Formula & System & Method & Remark & Result \\
\hline
insertion channel of the gas-phase SiHCl + SnCl$_{4}$ reaction leading to Sn(SiHCl$_{2}$)Cl$_{3}$ & - & PW6B95-D3(BJ)//ωB97X-D3(BJ) & - & reaction enthalpy at 298 K -237.0 kJ/mol \\
reaction of ReCl$_{5}$ with HI to form ReCl$_{4}$I and HCl in the gas phase & - & ωB97M-V//ωB97X-D3(BJ) & this method missed its lab check on transition metals' reaction enthalpies; strong spin-orbit coupling is left out & reaction enthalpy at 298 K -11.2 kJ/mol; Gibbs energy of reaction at 100 °C and 1 bar -13.3 kJ/mol; Gibbs energy of reaction at 200 °C and 1 bar -13.7 kJ/mol; Gibbs energy of reaction at 300 °C and 1 bar -14.0 kJ/mol; Gibbs energy of reaction at 400 °C and 1 bar -14.2 kJ/mol \\
Rh(CH$_{2}$CHCH$_{2}$)(CO)$_{2}$ + N$_{2}$H$_{4}$ → Rh(CH$_{2}$CHCH$_{2}$)(NH$_{2}$)$_{2}$(CO)$_{2}$ (gas phase, oxidative addition) & - & PW6B95-D3(BJ)//ωB97X-D3(BJ) & the same calculation in ωB97M-V missed its lab check on transition metals' reaction enthalpies; a species has a lower, rearranged form & reaction enthalpy at 298 K 46.8 kJ/mol \\
gas-phase protolysis Ru(dmpd)2 + CH3OH → Ru(CH3O)(dmpd) + Hdmpd & Hdmpd: 2,4-dimethyl-1,3-pentadiene, dmpd: 2,4-dimethylpentadienyl & PBE0-D3(BJ)//ωB97X-D3(BJ) & the same calculation in ωB97M-V missed its lab check on transition metals' reaction enthalpies & reaction enthalpy at 298 K 137.7 kJ/mol \\
gas-phase silylation Mo(CH2CHCH2)Cp(CO)2 + Si2Cl6 → Mo(SiCl3)Cp(CO)2 + SiCl3CH2CHCH2 & - & ωB97M-V//ωB97X-D3(BJ) & not checked against measurements; an atom bridges the metal and another atom in the product & reaction enthalpy at 298 K -2.4 kJ/mol; Gibbs energy of reaction at 100 °C and 1 bar -15.0 kJ/mol; Gibbs energy of reaction at 200 °C and 1 bar -18.3 kJ/mol; Gibbs energy of reaction at 300 °C and 1 bar -21.6 kJ/mol; Gibbs energy of reaction at 400 °C and 1 bar -24.8 kJ/mol \\
gas-phase ligand exchange YCp3 + Al(CH3)3 → Y(CH3)Cp2 + Al(CH3)2Cp & - & r2SCAN-D4//ωB97X-D3(BJ) & not checked against measurements & reaction enthalpy at 298 K 115.5 kJ/mol \\
gas-phase abstraction Cu(acac)2 + NH$_{2}$ → Cu(CH$_{3}$C(O)CHC(CH$_{2}$)O)(acac) + NH$_{3}$ & acac: acetylacetonate & PBE0-D3(BJ)//ωB97X-D3(BJ) & the same calculation in ωB97M-V missed its lab check on transition metals' reaction enthalpies & reaction enthalpy at 298 K -54.5 kJ/mol \\
the gas-phase ligand exchange VOCl3 + SiH2Cl2 → VH(O)Cl2 + SiHCl3 & - & PW6B95-D3(BJ)//ωB97X-D3(BJ) & not checked against measurements & reaction enthalpy at 298 K 40.4 kJ/mol \\
homogeneous gas reaction Ga(C$_{2}$H$_{5}$)$_{3}$ + Br → Ga(CH$_{3}$CH)(C$_{2}$H$_{5}$)$_{2}$ + HBr (abstraction by Br) & - & PW6B95-D3(BJ)//ωB97X-D3(BJ) & - & reaction enthalpy at 298 K 25.2 kJ/mol \\
the gas-phase insertion SiCl(CH3)3 + SiHCl → CH3SiHClSiCl(CH3)CH3 & - & PW6B95-D3(BJ)//ωB97X-D3(BJ) & - & reaction enthalpy at 298 K -186.6 kJ/mol \\
exchange reaction SiHCl$_{2}$CH$_{2}$CH$_{3}$(g) + Zn(C$_{2}$H$_{5}$)$_{2}$(g) → SiHCl(CH$_{2}$CH$_{3}$)$_{2}$(g) + Zn(C$_{2}$H$_{5}$)Cl(g) & - & ωB97M-V//ωB97X-D3(BJ) & not checked against measurements & reaction enthalpy at 298 K -74.7 kJ/mol; Gibbs energy of reaction at 100 °C and 1 bar -73.2 kJ/mol; Gibbs energy of reaction at 200 °C and 1 bar -72.8 kJ/mol; Gibbs energy of reaction at 300 °C and 1 bar -72.4 kJ/mol; Gibbs energy of reaction at 400 °C and 1 bar -72.0 kJ/mol \\
gas-phase protolytic ligand exchange between MoBr4 and (CH3)2NNH2 forming Mo(CH3N(CH3)NH)Br3 and HBr & - & ωB97M-V//ωB97X-D3(BJ) & this method missed its lab check on transition metals' reaction enthalpies & reaction enthalpy at 298 K -24.3 kJ/mol; Gibbs energy of reaction at 100 °C and 1 bar -18.1 kJ/mol; Gibbs energy of reaction at 200 °C and 1 bar -16.8 kJ/mol; Gibbs energy of reaction at 300 °C and 1 bar -15.8 kJ/mol; Gibbs energy of reaction at 400 °C and 1 bar -14.9 kJ/mol \\
metathesis reaction PtCl2(CO)2 + Al(C2H5)3 → Pt(C2H5)Cl(CO)2 + Al(C2H5)2Cl in the gas phase & - & PW6B95-D3(BJ)//ωB97X-D3(BJ) & not checked against measurements & reaction enthalpy at 298 K -122.2 kJ/mol \\
metathesis reaction VCl4 + AlH(CH3)2 → VHCl3 + Al(CH3)2Cl in the gas phase & - & ωB97M-V//ωB97X-D3(BJ) & not checked against measurements & reaction enthalpy at 298 K -52.1 kJ/mol; Gibbs energy of reaction at 100 °C and 1 bar -62.7 kJ/mol; Gibbs energy of reaction at 200 °C and 1 bar -65.5 kJ/mol; Gibbs energy of reaction at 300 °C and 1 bar -68.3 kJ/mol; Gibbs energy of reaction at 400 °C and 1 bar -71.2 kJ/mol \\
metathesis reaction WO2Cl2 + SiH(CH3)3 → WH(O)2Cl + SiCl(CH3)3 in the gas phase & - & ωB97M-V//ωB97X-D3(BJ) & not checked against measurements & reaction enthalpy at 298 K 6.5 kJ/mol; Gibbs energy of reaction at 100 °C and 1 bar 3.4 kJ/mol; Gibbs energy of reaction at 200 °C and 1 bar 2.5 kJ/mol; Gibbs energy of reaction at 300 °C and 1 bar 1.5 kJ/mol; Gibbs energy of reaction at 400 °C and 1 bar 0.5 kJ/mol \\
the gas-phase protolysis NbH3Cp2 + N2H4 → NbH3(NH2NH)Cp + CpH & - & ωB97M-V//ωB97X-D3(BJ) & this method missed its lab check on transition metals' reaction enthalpies & reaction enthalpy at 298 K 109.3 kJ/mol; Gibbs energy of reaction at 100 °C and 1 bar 99.5 kJ/mol; Gibbs energy of reaction at 200 °C and 1 bar 96.6 kJ/mol; Gibbs energy of reaction at 300 °C and 1 bar 93.7 kJ/mol; Gibbs energy of reaction at 400 °C and 1 bar 90.7 kJ/mol \\